Zn$_5$S$_2$SeTe$_2$ (Cm, No. 8)
functional: PET-OMAD-S (machine-learned potential)
volume: 23.1 Å³/atom